Simulation summary

With r2SCAN+D3(BJ), we obtain for SiCl<sub>3</sub> (C2/m) (+6.75% [010]/[100] shear strain) (remark: without LO-TO splitting) a top zone-centre optical mode of 621 cm⁻¹. With r2SCAN+SOC, we obtain for Ir<sub>3</sub>Pa (Pm-3m) (+2.4% (001) biaxial strain, out-of-plane dimension fixed) a DOS near E<sub>F</sub> (about ±0.2 eV) of 0.463 states/eV per atom, a mean Fermi speed of 5.868 10⁵ m/s, a strain energy E<sub>s</sub> of 35.19 meV atom⁻¹ and an avg. in-plane stress (+ = tension) of 13.16 GPa.